Relaxed structures from a DFT study of interstitial Cu at the Ga core of the 30° Shockley partial in GaP (F-43m)

They can include metastable forms and reference structures, such as a clean host or a free molecule. Learned potentials proposed many of the starting structures, and made any amorphous part.

The defect in the dipole's cell (CuGa288P288, charge +1), relaxed in r2SCAN:
577
Lattice="20.6184 -18.908 0.9328 19.5518 18.908 -0.8187 0 0 15.4207" pbc="T T T"
P 12.016 9.037 -0.343
Ga 27.619 9.831 -0.283
P 16.533 5.89 -0.177
P 23.218 5.89 -0.15
Ga 25.431 6.679 -0.204
P 18.74 9.029 -0.161
P 25.409 9.033 -0.207
Ga 14.262 9.809 -0.226
Ga 20.966 9.812 -0.156
P 14.292 12.177 -0.203
Ga 23.19 12.958 -0.151
Ga 16.597 3.534 -0.113
Ga 23.275 3.533 -0.098
Ga 18.763 6.67 -0.147
P 20.97 12.172 -0.124
Ga 16.534 12.957 -0.131
P 16.599 15.321 -0.052
P 23.213 15.317 -0.079
Ga 21.176 0.381 0.041
Ga 18.84 16.126 -0.027
P 12.471 -0.445 0.137
Ga 14.627 0.393 0.051
Ga 12.495 -2.81 0.274
Ga 10.317 -6.059 0.445
P 30.462 -3.497 0.437
Ga 30.414 -5.91 0.477
P 10.347 -3.745 0.452
P 8.07 -6.737 0.564
Ga 5.865 -2.791 0.682
P 5.905 -0.414 0.818
Ga 32.748 -2.865 0.861
Ga 3.757 0.423 0.922
P 39.64 -0.412 1.05
P 32.79 -0.445 1.114
Ga 37.442 0.398 1.096
P 4.058 2.77 1.149
Ga 6.329 3.54 1.215
P 6.384 5.902 1.316
Ga 33.168 3.611 1.414
P 33.201 5.954 1.463
Ga 8.639 6.656 1.5
P 9.213 -0.604 1.611
P 10.985 2.693 1.623
P 30.952 2.89 1.582
Ga 28.754 6.734 1.6
P 28.743 9.077 1.623
Ga 10.897 9.838 1.565
Ga 13.213 3.525 1.731
P 13.161 5.886 1.658
P 26.553 5.915 1.72
Ga 15.4 6.669 1.737
P 15.387 9.031 1.716
Ga 24.297 9.813 1.73
P 28.879 -0.441 1.806
P 17.722 2.742 1.839
P 24.394 2.748 1.836
Ga 19.944 3.527 1.847
Ga 26.589 3.561 1.771
P 19.882 5.885 1.789
Ga 22.103 6.671 1.778
P 22.078 9.028 1.768
Ga 17.622 9.812 1.766
P 17.641 12.175 1.799
P 24.295 12.169 1.759
Ga 19.87 12.964 1.815
Ga 24.514 0.391 1.931
P 19.922 15.326 1.895
Ga 22.148 16.128 1.877
P 15.65 -0.404 2.032
P 22.312 -0.409 1.975
Ga 11.305 0.371 1.991
Ga 17.861 0.387 1.99
P 18.012 -16.145 2.106
Ga 20.239 -15.344 2.079
P 20.232 -3.548 2.111
Ga 15.78 -2.762 2.132
Ga 22.455 -2.768 2.114
P 20.297 -12.985 2.157
Ga 15.868 -12.18 2.209
Ga 22.53 -12.198 2.17
P 15.869 -9.827 2.237
P 22.551 -9.837 2.2
Ga 24.788 -9.056 2.245
Ga 18.091 -9.045 2.197
P 18.068 -6.688 2.184
P 24.78 -6.694 2.22
Ga 20.293 -5.906 2.171
P 13.574 -3.563 2.219
P 26.966 -3.55 2.203
Ga 13.614 -5.922 2.258
Ga 27.021 -5.914 2.296
Ga 9.191 -2.892 2.303
Ga 29.212 -2.802 2.294
Ga 30.916 0.672 2.34
P 29.279 -9.871 2.394
Ga 11.419 -9.072 2.363
P 11.405 -6.725 2.393
P 31.541 -6.687 2.458
Ga 6.957 -5.961 2.505
P 6.975 -3.61 2.556
Ga 7.213 0.389 2.625
Ga 33.8 -5.956 2.658
P 33.884 -3.59 2.777
Ga 36.132 -2.799 2.826
P 2.729 -0.411 2.854
Ga 0.533 0.402 2.906
P 36.313 -0.428 2.993
Ga 34.146 0.4 3.135
P 7.498 2.707 3.13
P 34.243 2.769 3.31
Ga 32.099 6.726 3.412
Ga 9.779 3.441 3.476
Ga 29.882 3.702 3.528
P 9.773 5.83 3.459
P 29.86 6.019 3.527
P 12.018 9.031 3.52
Ga 12.013 6.652 3.563
P 25.415 9.043 3.648
Ga 14.262 9.808 3.636
Ga 27.63 9.836 3.569
P 14.349 2.737 3.701
P 27.728 2.757 3.676
Ga 16.587 3.524 3.747
P 16.527 5.883 3.68
P 23.225 5.891 3.704
Ga 18.759 6.667 3.71
Ga 25.437 6.689 3.652
P 18.741 9.028 3.695
Ga 20.968 9.815 3.699
P 14.288 12.175 3.668
P 20.981 12.178 3.731
Ga 16.528 12.959 3.73
Ga 23.205 12.968 3.703
Ga 27.784 0.385 3.837
P 21.07 2.741 3.784
Ga 23.279 3.533 3.758
P 16.59 15.324 3.824
P 23.259 15.333 3.773
Ga 18.825 16.124 3.837
P 19.002 -0.407 3.911
P 25.606 -0.421 3.886
Ga 14.474 0.388 3.93
Ga 21.205 0.384 3.893
P 21.332 -16.14 4.002
Ga 16.916 -15.343 4.048
Ga 23.573 -15.342 4.016
Ga 19.115 -2.764 4.029
P 12.23 -0.421 4.036
P 16.961 -12.983 4.122
P 23.64 -12.983 4.101
Ga 19.188 -12.194 4.092
P 19.2 -9.834 4.122
Ga 21.43 -9.051 4.124
P 21.414 -6.691 4.108
Ga 16.956 -5.909 4.113
Ga 23.647 -5.916 4.135
P 16.902 -3.552 4.056
P 23.59 -3.555 4.066
Ga 12.441 -2.774 4.134
Ga 25.822 -2.777 4.103
Ga 25.884 -12.204 4.168
P 25.916 -9.838 4.188
Ga 14.761 -9.051 4.177
P 14.74 -6.698 4.17
P 12.547 -9.844 4.258
Ga 28.161 -9.059 4.298
P 28.171 -6.68 4.253
Ga 10.261 -5.902 4.309
P 10.223 -3.512 4.322
P 30.445 -3.479 4.289
P 8.062 -6.72 4.419
Ga 30.415 -5.872 4.353
Ga 5.937 -2.791 4.531
P 6.183 -0.424 4.628
Ga 32.73 -2.775 4.675
Ga 3.938 0.396 4.744
P 39.565 -0.411 4.915
Ga 30.989 0.609 4.859
P 33.042 -0.433 5.035
Ga 37.367 0.402 4.985
P 4.088 2.758 4.995
Ga 6.347 3.529 5.056
P 6.394 5.895 5.161
Ga 33.187 3.619 5.269
P 33.206 5.961 5.322
Ga 8.644 6.656 5.35
P 30.985 2.877 5.416
Ga 10.896 9.846 5.422
P 10.942 2.669 5.503
P 13.149 5.869 5.521
Ga 28.751 6.738 5.479
P 28.742 9.079 5.485
Ga 13.192 3.501 5.597
Ga 26.598 3.541 5.604
P 19.884 5.884 5.643
P 26.555 5.901 5.567
Ga 15.393 6.658 5.593
Ga 22.104 6.669 5.631
P 15.385 9.022 5.572
P 22.077 9.026 5.622
Ga 17.621 9.809 5.62
Ga 24.295 9.81 5.586
P 24.289 12.164 5.62
P 29.044 -0.376 5.726
P 17.727 2.742 5.69
P 24.397 2.741 5.688
Ga 19.948 3.527 5.701
P 17.643 12.172 5.652
Ga 19.873 12.964 5.666
P 19.932 15.327 5.741
Ga 22.156 16.134 5.717
P 15.671 -0.409 5.829
P 22.307 -0.412 5.84
Ga 17.875 0.387 5.812
Ga 24.508 0.383 5.815
Ga 20.226 -15.342 5.937
P 17.994 -16.142 5.967
P 20.291 -12.982 6.013
Ga 22.525 -12.191 6.027
P 18.068 -6.687 6.045
Ga 20.294 -5.907 6.031
P 13.577 -3.569 6.04
P 20.235 -3.548 5.971
Ga 15.782 -2.766 5.972
Ga 22.46 -2.77 5.978
Ga 11.175 0.362 6.041
Ga 15.873 -12.177 6.067
P 15.87 -9.824 6.097
P 22.551 -9.831 6.056
Ga 24.79 -9.051 6.105
Ga 18.093 -9.044 6.056
P 24.787 -6.686 6.08
Ga 13.618 -5.926 6.098
P 26.994 -3.53 6.072
Ga 29.235 -2.724 6.138
Ga 11.419 -9.077 6.185
P 11.408 -6.731 6.184
Ga 27.027 -5.9 6.157
P 29.281 -9.872 6.25
P 31.534 -6.681 6.316
Ga 6.951 -5.971 6.371
P 6.951 -3.625 6.45
Ga 9.158 -2.889 6.371
Ga 33.784 -5.925 6.518
P 33.831 -3.555 6.619
P 2.755 -0.402 6.641
Ga 36.093 -2.778 6.688
Ga 0.55 0.404 6.713
Ga 7.081 0.408 6.679
P 36.259 -0.409 6.905
Ga 34.064 0.435 7.032
P 7.46 2.736 7.008
P 9.154 -0.598 7.057
P 34.236 2.791 7.18
Ga 9.756 3.462 7.346
P 9.765 5.845 7.319
Ga 32.09 6.733 7.27
Ga 29.881 3.603 7.38
P 29.873 5.956 7.375
Ga 12.009 6.662 7.42
P 12.015 9.04 7.376
Ga 27.619 9.831 7.424
P 27.706 2.774 7.535
P 16.534 5.889 7.534
Ga 25.434 6.673 7.502
P 25.41 9.029 7.5
Ga 14.26 9.815 7.486
P 14.289 12.182 7.512
Ga 27.859 0.426 7.631
P 14.372 2.736 7.554
P 21.069 2.737 7.64
Ga 16.597 3.534 7.598
Ga 23.282 3.527 7.613
P 23.221 5.884 7.558
Ga 18.763 6.67 7.563
P 18.74 9.029 7.55
Ga 20.966 9.813 7.554
P 20.971 12.173 7.587
Ga 16.53 12.963 7.579
Ga 23.19 12.959 7.559
P 23.214 15.318 7.632
P 25.663 -0.405 7.733
P 16.599 15.326 7.66
Ga 18.838 16.129 7.684
P 21.337 -16.14 7.847
P 12.47 -0.445 7.848
P 18.969 -0.405 7.772
Ga 14.626 0.392 7.761
Ga 21.184 0.379 7.754
Ga 16.909 -15.338 7.916
Ga 23.58 -15.344 7.859
P 23.644 -12.984 7.948
P 16.889 -3.546 7.913
P 23.605 -3.546 7.924
Ga 19.108 -2.762 7.886
P 16.963 -12.979 7.982
Ga 19.188 -12.192 7.951
Ga 25.89 -12.211 8.017
P 19.205 -9.832 7.979
P 25.918 -9.841 8.042
Ga 14.751 -9.047 8.034
Ga 21.434 -9.048 7.982
P 14.726 -6.691 8.028
P 21.42 -6.688 7.964
Ga 16.946 -5.904 7.97
Ga 23.654 -5.908 7.995
Ga 12.494 -2.811 7.984
Ga 25.84 -2.762 7.974
P 12.528 -9.822 8.114
P 28.17 -6.675 8.112
P 30.425 -3.459 8.145
Ga 28.161 -9.054 8.153
Ga 10.316 -6.06 8.155
Ga 30.411 -5.85 8.21
P 10.347 -3.746 8.162
P 8.07 -6.738 8.273
Ga 5.865 -2.791 8.393
Ga 32.694 -2.726 8.543
P 5.903 -0.414 8.527
Ga 3.754 0.424 8.63
P 39.634 -0.409 8.759
Ga 37.432 0.398 8.818
P 32.866 -0.365 8.911
P 4.057 2.772 8.859
Ga 6.329 3.543 8.926
P 6.385 5.905 9.028
Ga 33.17 3.614 9.143
P 33.203 5.958 9.177
Ga 8.639 6.663 9.212
P 9.212 -0.604 9.321
P 10.985 2.693 9.333
P 30.957 2.893 9.309
Ga 28.754 6.739 9.309
P 28.743 9.081 9.331
Ga 10.892 9.864 9.277
Ga 13.213 3.525 9.442
P 13.162 5.886 9.369
P 26.556 5.91 9.423
Ga 15.4 6.67 9.446
P 15.388 9.032 9.424
Ga 24.298 9.813 9.437
P 17.723 2.741 9.548
P 24.402 2.743 9.545
Ga 26.599 3.552 9.473
P 19.883 5.885 9.498
Ga 22.104 6.67 9.486
P 22.079 9.028 9.476
Ga 17.622 9.814 9.475
P 17.64 12.177 9.507
P 24.295 12.169 9.468
Ga 19.869 12.966 9.524
P 28.904 -0.415 9.589
Ga 19.945 3.527 9.555
P 19.92 15.328 9.604
Ga 22.146 16.129 9.587
P 15.651 -0.404 9.741
P 22.323 -0.411 9.684
Ga 11.304 0.371 9.702
Ga 17.861 0.387 9.698
Ga 24.531 0.383 9.65
P 18.009 -16.143 9.819
Ga 20.236 -15.343 9.79
P 20.242 -3.546 9.821
Ga 15.78 -2.762 9.841
Ga 22.47 -2.769 9.836
P 20.298 -12.983 9.868
Ga 15.869 -12.177 9.924
Ga 22.531 -12.196 9.881
P 15.871 -9.824 9.948
P 22.553 -9.834 9.911
Ga 18.093 -9.043 9.909
P 18.071 -6.686 9.895
P 24.785 -6.688 9.938
Ga 20.296 -5.904 9.884
P 13.574 -3.563 9.928
P 26.991 -3.532 9.944
Ga 30.942 0.629 9.894
Ga 24.79 -9.05 9.959
Ga 13.615 -5.921 9.968
Ga 27.023 -5.895 10.019
Ga 9.191 -2.892 10.013
Ga 29.244 -2.747 10.048
P 29.279 -9.863 10.11
Ga 11.42 -9.072 10.074
P 11.406 -6.724 10.103
P 31.529 -6.661 10.175
Ga 6.957 -5.961 10.215
P 6.975 -3.61 10.267
Ga 7.211 0.39 10.335
Ga 33.783 -5.919 10.359
P 33.853 -3.556 10.443
Ga 36.109 -2.786 10.527
P 2.729 -0.409 10.563
Ga 0.532 0.403 10.617
P 36.328 -0.423 10.725
Ga 34.139 0.366 10.814
P 7.498 2.708 10.84
P 34.25 2.755 11.024
Ga 32.1 6.729 11.125
Ga 9.778 3.442 11.186
Ga 29.881 3.719 11.238
P 9.774 5.832 11.169
P 29.858 6.035 11.236
P 12.017 9.035 11.223
Ga 12.013 6.657 11.271
Ga 14.259 9.816 11.339
Ga 27.631 9.836 11.279
P 14.35 2.737 11.411
P 27.723 2.783 11.398
P 16.528 5.883 11.389
P 23.225 5.892 11.411
Ga 18.76 6.668 11.418
Ga 25.437 6.692 11.354
P 18.741 9.028 11.404
P 25.415 9.045 11.354
Ga 20.968 9.815 11.408
P 14.284 12.183 11.361
P 20.981 12.178 11.44
Ga 16.523 12.961 11.437
Ga 23.205 12.968 11.413
Ga 27.757 0.414 11.453
P 21.07 2.741 11.491
Ga 16.587 3.524 11.456
Ga 23.278 3.534 11.463
P 16.581 15.324 11.523
P 23.258 15.333 11.483
Ga 18.818 16.125 11.544
P 19.001 -0.407 11.618
P 25.601 -0.425 11.619
Ga 14.475 0.387 11.639
Ga 21.205 0.384 11.599
P 21.331 -16.139 11.712
Ga 23.572 -15.339 11.726
Ga 19.117 -2.764 11.737
P 12.231 -0.421 11.746
Ga 16.908 -15.345 11.764
P 16.964 -12.982 11.834
P 23.642 -12.979 11.812
Ga 19.188 -12.193 11.803
P 19.203 -9.832 11.833
Ga 21.432 -9.047 11.835
P 21.416 -6.688 11.819
Ga 16.957 -5.907 11.823
P 16.903 -3.551 11.765
P 23.611 -3.546 11.784
Ga 12.441 -2.773 11.843
Ga 25.886 -12.196 11.879
P 25.92 -9.829 11.899
Ga 14.763 -9.048 11.888
P 14.741 -6.696 11.88
Ga 23.649 -5.905 11.853
Ga 25.866 -2.787 11.882
P 12.549 -9.84 11.969
Ga 28.162 -9.03 12.009
P 28.178 -6.652 11.971
Ga 10.261 -5.901 12.019
P 10.223 -3.511 12.032
P 8.062 -6.719 12.13
Ga 30.407 -5.771 12.057
P 30.413 -3.396 12.074
Ga 5.936 -2.791 12.241
P 6.184 -0.424 12.337
Ga 32.69 -2.769 12.354
Ga 30.99 0.671 12.413
Ga 3.938 0.397 12.453
P 39.577 -0.412 12.631
Ga 37.381 0.398 12.692
P 4.088 2.758 12.705
P 33.03 -0.423 12.753
Ga 6.347 3.531 12.765
P 6.394 5.897 12.87
Ga 33.196 3.622 12.972
P 33.214 5.964 13.033
P 30.991 2.906 13.114
Ga 8.644 6.66 13.058
Ga 10.895 9.851 13.122
P 10.942 2.669 13.213
P 13.15 5.87 13.227
Ga 28.75 6.743 13.19
P 28.742 9.084 13.197
Ga 13.193 3.501 13.306
Ga 26.579 3.569 13.306
P 26.548 5.922 13.276
Ga 15.393 6.66 13.301
Ga 22.105 6.67 13.339
P 15.384 9.025 13.277
P 22.077 9.027 13.332
Ga 17.621 9.809 13.328
Ga 24.296 9.809 13.295
P 24.289 12.163 13.329
P 29.026 -0.339 13.424
P 17.727 2.742 13.4
P 24.386 2.751 13.397
Ga 19.948 3.528 13.409
P 19.884 5.885 13.352
P 17.642 12.172 13.358
Ga 19.872 12.963 13.375
P 19.928 15.326 13.448
Ga 22.154 16.133 13.427
P 15.671 -0.409 13.538
P 22.293 -0.412 13.55
Ga 17.875 0.387 13.52
Ga 24.486 0.393 13.515
Ga 20.226 -15.341 13.649
P 17.997 -16.144 13.678
P 20.294 -12.981 13.723
Ga 22.527 -12.187 13.737
Ga 20.293 -5.906 13.74
P 20.231 -3.548 13.68
Ga 15.782 -2.766 13.68
Ga 22.457 -2.772 13.682
Ga 15.876 -12.172 13.776
P 15.873 -9.82 13.808
P 22.556 -9.826 13.766
Ga 18.094 -9.042 13.766
Ga 24.794 -9.034 13.813
P 18.068 -6.685 13.755
P 24.8 -6.671 13.789
Ga 13.619 -5.925 13.808
P 13.577 -3.568 13.75
P 27.115 -3.46 13.803
Ga 11.175 0.362 13.751
Ga 11.419 -9.075 13.896
P 11.408 -6.729 13.894
Ga 27.031 -5.812 13.856
Cu 29.317 -2.613 13.936
P 29.282 -9.867 13.956
P 31.539 -6.677 13.998
Ga 6.951 -5.972 14.082
Ga 9.159 -2.889 14.082
Ga 33.788 -5.932 14.218
P 6.951 -3.626 14.16
P 33.835 -3.567 14.298
Ga 36.092 -2.786 14.393
P 2.762 -0.403 14.354
Ga 0.559 0.403 14.424
Ga 7.081 0.408 14.389
P 36.273 -0.417 14.618
Ga 34.077 0.409 14.694
P 7.46 2.736 14.717
P 9.155 -0.598 14.768
P 34.235 2.772 14.887
P 9.765 5.843 15.026
Ga 32.09 6.733 14.975
Ga 9.756 3.461 15.055
Ga 29.874 3.601 15.067
P 29.873 5.954 15.086
Ga 12.01 6.659 15.127
P 27.681 2.819 15.242
Ga 30.528 -0.917 15.288
Ga 27.763 0.48 15.273
P 14.372 2.737 15.264
P 25.617 -0.414 15.435
P 21.065 2.739 15.351
P 18.963 -0.404 15.482
P 21.34 -16.141 15.557
Ga 16.906 -15.345 15.624
Ga 23.581 -15.343 15.569
P 16.885 -3.546 15.623
P 23.591 -3.547 15.633
Ga 19.103 -2.761 15.593
Ga 25.834 -2.785 15.612
P 16.962 -12.984 15.69
P 23.644 -12.984 15.658
Ga 19.187 -12.195 15.66
Ga 25.89 -12.21 15.725
P 19.204 -9.835 15.689
P 25.917 -9.841 15.749
Ga 14.751 -9.046 15.743
Ga 21.432 -9.049 15.69
P 14.725 -6.69 15.738
P 21.418 -6.69 15.674
Ga 16.945 -5.905 15.68
Ga 23.649 -5.906 15.694
P 12.527 -9.822 15.825
P 28.162 -6.674 15.806
Ga 28.159 -9.053 15.857
